Simulation summary

Calculations on an O atom (bonded to 3 Ga; to 2 Ga and 1 Zn without the defect; 3.62 Å from the defect) at interstitial H (charge -1; as a hydroxyl; nearest metals Ga at 2.5 Å, Ga at 2.8 Å, Ga at 2.8 Å, Ga at 2.8 Å and Zn at 3.2 Å) in a-Ga-Zn-O (cation ratio Ga:Zn = 5:1) with HSE06 on r2SCAN geometries (remark: such values missed their lab check; a learned potential made the glass; metals trap two of the electrons; the sign means little, as η is near 1) yield an electric quadrupole coupling constant C_Q of the O-17 nucleus of 3.96 MHz.
With r2SCAN-D4/SMD//B3LYP-D4 with no outer waters, we obtain for the aqueous conversion of [Pd(C3H2O4)2]²⁻ (square planar, singlet, ligand bound by 4 carboxyl O) to [Pd(C3H2O4)2(H2O)]²⁻ (square planar, singlet, ligand bound by 3 carboxyl O) (balanced by liquid water; ligand, in any protonation state: malonate) (remark: not checked against measurements) a Gibbs energy change under standard-state conditions at 25 °C of 31.3 kJ mol⁻¹.
Calculations on the N(i) defect in baddeleyite (zirconium(IV) oxide) (net spin 0 μB at charge +1 and 1 μB at charge 0, in a metastable form at charge +1) with r²SCAN (remark: a lower electronic state was found; one charge is never the lowest (negative U); from an extrapolated curve; such values missed their lab check) yield a Franck–Condon energy EFC in final charge state 0, from the ground-state geometry of initial charge state +1 of 4.16 eV.
Calculations on an In atom (bonded to 5 O; 3.22 Å from the defect) at interstitial H (charge +1; as a hydroxyl; nearest metals Ga at 2.3 Å, Ga at 2.6 Å, In at 2.6 Å, In at 3.0 Å and Ga at 3.0 Å) in amorphous In-Ga-Zn oxide (In:Ga:Zn = 2:3:1) with r²SCAN (remark: not checked against measurements; a learned potential made the glass; without the cell's charged background, about 0.2 eV higher per unit of positive charge; with the core hole its sign may differ) yield an In 1s binding energy shift in the initial-state approximation, relative to the In mean in the pristine film of 0.41 eV and an initial-state chemical shift of the In 1s XPS binding energy from the same atom's defect-free value of 0.10 eV.
Calculations on a Si atom (bonded to N and 3 C) of intact adsorbed SiMe3(NMe2) on bare zinc-blende ZnS(110) (coverage 0.82 per nm²) with PBEsol ΔSCF on r2SCAN+rVV10 geometries (remark: not checked against measurements) yield a Si 2p3/2 core-electron binding energy shift (ΔCEBE) from Si attached to N and 3 C in an isolated Me3SiNMe2 molecule of 0.43 eV.
With rev-vdW-DF2, we obtain for the band of the symmetric Si-C stretch of CH3 bonded to Si (one mode per cell) at the reacting site after the step O-H* + SiMe3(NMe2) → O-SiMe3* + HNMe2 on TMS-functionalized SiO2(101) (α-cristobalite, 2.4 OTMS and 2.4 OH per nm²) (1.6 nm² cell) (remark: one of several forms of this termination; the product may have lower forms) an average interatomic distance in the bonds that stretch of 1.875 angstrom.
With r2SCAN+rVV10, we obtain for the short-circuited IrO2(101)/wz-ZnO(0001)/IrO2(101) heterostructure with each electrode terminated by its O plane (8 cation planes thick, rutile IrO2 strained to fit the film, abrupt single-domain model, at the interface that the polarization points away from) (remark: not checked against measurements) an interfacial separation (outermost film cations to first electrode plane) of 1.98 angstrom, an out-of-plane buckling of the electrode's atomic layer adjacent to the film of 0.10 angstrom, a Q_Bader/A of the electrode's nearer half of 0.96 e/nm², an avg. Bader charge, outermost film O of -1.10 e and a largest outward offset of the film's O from its terminal cation layer of 1.10 angstrom.
With r²SCAN, we obtain for dissolved Au in WC [P-6m2] (rich limits set by the pure elements or spontaneous vacancies, ignoring other compounds) (remark: not checked against measurements) an equilibrium activation energy for diffusion by the interstitial mechanism, relative to its most stable site (W-rich limit) of 10.71 eV and an equilibrium activation energy for diffusion by the interstitial mechanism, relative to its most stable site (C-rich limit) of 11.17 eV.
Calculations on gaseous MoCl3(NEt2) (name: trichloro(diethylamido)molybdenum) with binary-encounter-Bethe (BEB) theory on G0W0 levels//ωB97X-D3(BJ) (remark: not checked against measurements) yield a total electron impact ionisation cross-section at 10 eV of 0.273 Å², a total electron impact ionisation cross-section at 12 eV of 1.15 Å², a total electron impact ionisation cross-section at 15 eV of 4.69 Å², a total electron impact ionisation cross-section at 20 eV of 11.5 Å², a total electron impact ionisation cross-section at 30 eV of 20.9 Å² and a total electron impact ionisation cross-section at 50 eV of 28.3 Å².
With rev-vdW-DF2, we obtain for the surface reaction SiCl4(ads) → SiCl3(ads) + Cl(ads) on Co/Si-terminated CoSi(100) initially covered with CO at 3.4 per nm² (1.17 nm² cell) (remark: this method missed its lab check on clean surfaces' barriers; DFT didn't follow the whole path) a forward activation barrier from the adsorbed reactant of 0.47 eV and a transition-state destabilisation relative to the clean surface, both energies referenced to the gas (positive = less stable) of -0.24 eV.
Calculations on the reaction OH* + tBuOH → OtBu* + H2O (surface group's replacement) on hydroxylated monoclinic HfO2(-111), with 2.3 terminal OH and 2.3 bridging OH per nm² (1.31 nm² cell) with HSE06-D3(BJ)//r2SCAN+rVV10 yield a vacuum-referenced LUMO level of the slab after the step and desorption of any gaseous product of -1.68 eV.
Calculations on the band of the rock of SiH2 bonded to two Si (one mode per cell) at the reacting site before the step H* + H* → H2(g) (with both atoms from the first of two neighbouring top atoms that aren't dimerised (SiH-H and SiH-H); each site atom also has an outer H) on H-terminated Si(001)-(2×1) (2.4 nm² cell) with rev-vdW-DF2 (remark: less sure, as it couples to atoms that were held) yield a harm. freq. of 368 cm-1.
Calculations on the band of the Ru-O stretch of O bonded to Ru (one mode per cell) at the reacting site after the step RuO4 → RuO3* + O* on bare Ir(111) (1.0 nm² cell) with rev-vdW-DF2 (remark: the product may have lower forms) yield an average interatomic distance in the bonds that stretch of 1.682 angstrom.
With rev-vdW-DF2, we obtain for a single copper solute atom on a substitutional site 0.3 Å below the (10-11) surface of ruthenium (remark: this method missed its lab check on pure metals) a substitution energy of Cu for Ru relative to bulk Cu and bulk Ru of -0.02 eV and a segregation energy E_seg with respect to the same type of site at a depth of 4.4 Å (negative if this site is favoured) of -0.90 eV.
With r2SCAN+rVV10 with HSE06 band edges, we obtain for Ti on Sb's site in BiSbTe3 [P2/m] (an ordered alloy) (remark: an unsure finite-size correction; this method missed its lab check on levels) a ZPL (h⁺ capture at q = 0) of 0.37 eV, a relaxation energy for hole capture in charge state 0 of 0.14 eV, a mean phonon energy ħω for hole capture at q = 0 of 14 meV, a S (Huang–Rhys, lower bound) for h⁺ capture at q = 0 of 10.5, a classical activation energy for non-radiative capture of a hole by the defect with charge 0 of 0.09 eV and a PL band width W(300 K) for hole capture by the 0 state of 0.20 eV.
With ωB97M-V/SMD//B3LYP-D4, we obtain for H3PO4-induced splitting of Si(OSiH3)(OH)2-OSiH3 (SiO2 model cluster) at its Si–O bond with H3O⁺ as co-reactant under aqueous conditions (3 further explicit waters, etchant at 1 mol/L, its parts already together, associative path) (remark: this method missed its lab check) a Gibbs free energy barrier at 25 °C (largest rise from the reactants or any preceding minimum) of 73.2 kJ mol⁻¹ and a log₁₀(k_TST/s⁻¹) per bond (25 °C, [preassociated etchant] = 1 M) of 0.0.
With r²SCAN, we obtain for a Ga atom (bonded to 4 O; 3.64 Å from the defect) at an O vacancy holding one H (charge +1; as H on metal; the missing O was bonded to 1 Ga and 3 Zn; nearest metals Zn at 1.7 Å, Zn at 2.0 Å, Ga at 2.1 Å, Zn at 2.9 Å and Ga at 3.4 Å) in a-Ga-Zn-O (cation ratio Ga:Zn = 1:1) (remark: such values missed their lab check; a learned potential made the glass) a ⁷¹Ga quadrupolar coupling constant C_Q of -12.6 MHz and a quadrupolar asymmetry of 0.66.
With RPBE, we obtain for a Si dangling bond back-bonded to three Si atoms near the HfO2/Si(001) interface (0.7 Å into the Si from interface 2, the lower (001) face of Si against HfO2, total charge 0, reaction: Si• + H2S → Si-SH + H) (remark: one path at one site in one model; a route with other bond changes is lower; the released atom ends up bonded, not free; not checked against measurements) a back-reaction barrier, Eb,rev of 1.01 eV.
Calculations on a Ga atom (bonded to 5 O; to 6 O without the defect; 2.17 Å from the defect) at an O vacancy holding one H (charge +1; as H on metal; the missing O was bonded to 3 In and 1 Ga; nearest metals In at 2.1 Å, Ga at 2.2 Å, In at 2.2 Å, In at 2.5 Å and In at 3.4 Å) in a-In-Ga-O (cation ratio In:Ga = 3:1) with HSE06 on r2SCAN geometries (remark: such values missed their lab check; a learned potential made the glass) yield a ⁷¹Ga quadrupolar coupling constant C_Q of -16.8 MHz.
Calculations on cubic In2O3 (space group Ia-3) in which S replaces 2.08% of the O atoms (9.5×10²⁰ cm⁻³) (periodic array of neutral dopants, at the undoped r2SCAN lattice, no spin-orbit coupling) with r²SCAN (remark: not checked against measurements) yield a ratio of free-carrier concentration in the host bands to dopant concentration of 0.00.
Calculations on the F(O)-Si(Hf) complex in zircon-type hafnium(IV) silicate (charge 0, spin 1/2, about C1 symmetry, nucleus: O with 1 Si at 1.60 Å and 1 Hf at 2.15 Å, 2.45 Å from the atom with the most spin) with r2SCAN on HSE06 geometries (remark: in a test radical the isotropic part was over 25% off the all-electron value) yield an isotropic ¹⁷O HFCC of -93.9 MHz and an anisotropic part b of the ¹⁷O hyperfine interaction (A∥ = a_iso + 2b) of -7.95 MHz.
With r²SCAN, we obtain for the C(N)-V(Al) complex in AlN (aluminium nitride) (net spin 1 μB at charge -1 and 0 μB at charge -2) (remark: one charge is never the lowest (negative U)) a total mass-weighted distortion ΔQ (-1/-2) of 0.90 amu^½ Å and a ΔR_max between charge states -1 and -2 of 0.10 angstrom.
Calculations on a surface Ti atom (bonded to 5 O, and to O of the adsorbate; 1.3 Å below the adsorbate-free surface's top heavy atom) beside the adsorbed product of the step O-TiI3* + H2O → O-TiI2(OH)* + HI (earlier: TiI4 binds at O-H and loses I as HI) on hydroxylated anatase TiO2(001) at a terminal OH coverage of 4.7 nm⁻² (coverage 0.78 per nm²) with HSE06 ΔSCF on r2SCAN+rVV10 geometries (remark: its lab check passed, but had no case like this; the real surface's full reconstruction is left out; its calibration, in a metal, may not carry over; the product may have lower forms; less sure, as electrons probably drifted into a level that the hole pulls down; less sure for a transition metal in a compound) yield a binding energy Eb of the titanium 2p3/2 level with respect to the vacuum level of the surface without adsorbates (calibrated to one measured line) of 463.59 eV.
With r2SCAN+rVV10//rev-vdW-DF2, we obtain for the reaction Ni(CH2CHCH2)(Cp)* → Ni(cyclo[CCHCHCHCH])(CH2CHCH2)* + H* on Ni-terminated δ-Ni2Si(100) (axes b < a < c) precovered with 22.9 Ni per nm² (1.05 nm² cell) (remark: the same calculation in rev-vdW-DF2 missed its lab check on clean surfaces' barriers; may include the slab's own magnetism; the program warned about an electronic state) a transition-state energy referenced to the vapor-phase reactant of -3.34 eV and a transition-state destabilisation relative to the clean surface, both energies referenced to the gas (positive = less stable) of -1.17 eV.
With r²SCAN, we obtain for a pair made of a substitutional Be impurity at the Si site and a substitutional vanadium impurity at the Si site in 4H-carborundum [P63mc] (4H polytype, charge -1, on the Si site with 4 C at 1.88 to 1.89 Å and the Si site with 4 C at 1.89 to 1.90 Å) a Bader charge on a single C atom at 1.2 Å from the defect centre of -2.15 e, a Bader charge on a single C atom at 2.0 Å from the defect centre of -2.75 e, an avg. Bader charge (2 C sites, 2.5 Å from defect center) of -2.39 e, an avg. Bader charge (2 Si sites, 2.6 Å from defect center) of 2.73 e, an avg. Bader charge (2 C sites, 2.9 Å from defect center) of -2.75 e and a Bader charge on a single C atom at 3.4 Å from the defect centre of -2.41 e.
With ωB97M-V//r2SCAN+rVV10, we obtain for the reaction Ca* + 2 F* + 2 HI(g) → Ca vacancy + CaI2(g) + 2 HF(g) at a top Ca atom (originally bonded to 7 F) on (111) facet of CaF2 (1.52 nm² cell) (remark: r2SCAN+rVV10 missed its lab check on which materials etch) an overall ΔE per removed atom of 5.97 eV.
With HSE06, we obtain for a Si vacancy with added 4 H near the interface of Si3N4 on Si(001) (1.2 Å into the Si from interface 1) (remark: one site in one model) a spin-only total magnetic moment of the supercell, charge state 0 of 0.00 μB.
With r²SCAN, we obtain for interfacial Au at coincident Mo(110)/TiN(001) (most stable site, one solute atom per 0.84 nm², matched at 12:10 surface cells, rotated by 26.2°, TiN strained by -1.9% and -4.1%) (remark: an idealized interface, with no sites tried inside the TiN) a distance between the gold solute and its closest nitrogen neighbor of 2.29 angstrom, a distance between the gold solute and its closest molybdenum neighbor of 2.64 angstrom, a distance between the gold solute and its closest titanium neighbor of 2.85 angstrom, a Bader charge of the Au solute of -0.96 e and a Voronoi volume VV of solute Au of 17.7 Å^3.
With ωB97M-V//ωB97X-D3(BJ), we obtain for the gas-phase dissociation MoCl(PMe3)⁻ → Mo(PMe3)⁻ (as loosely held pieces) + Cl (remark: not checked against measurements) a dissociation energy (T = 0 K) of 5.09 eV.
With LAK on r2SCAN geometries, we obtain for an In atom (neighbours O at 2.07, 2.11, 2.15, 2.15 and 2.16 Å; nearest metal Ga at 3.03 Å; 2.21 Å from the defect) at an O vacancy (charge +2; the missing O was bonded to 4 In; nearest metals In at 2.2 Å, In at 2.4 Å, In at 2.6 Å, In at 2.7 Å and In at 3.5 Å) in a-In-Ga-O (cation ratio In:Ga = 2:1) (remark: such values missed their lab check, which had only other elements; a learned potential made the glass) a ¹¹⁵In quadrupolar coupling constant C_Q of 275 MHz and a quadrupolar asymmetry of 0.67.
Calculations on a free-standing (101) film of 8 cation layers cut from non-polar orthorhombic (Pbcn) Hf0.5Zr0.5O2 (indexed on a 4.9 × 5.7 × 5.2 Å cell, Hf and Zr in alternate planes, with 2 H2O taken up on each face per 41 Å² cell) with LDA on r2SCAN+rVV10 geometries (remark: not checked against measurements) yield an E_rel of the parent crystal (reference: bulk monoclinic P21/c) of 194.4 meV per cation.
Calculations on the C(Al)-V(O) complex in α-aluminum(III) oxide (net spin 1 μB at charge 0 and 2 μB at charge -1) with HSE06 (remark: it has rearranged away from the named sites; one charge is never the lowest (negative U); the same atoms are lower as another defect) yield a total mass-weighted distortion ΔQ (0/-1) of 3.63 amu^½ Å and a ΔR_max between charge states 0 and -1 of 0.70 angstrom.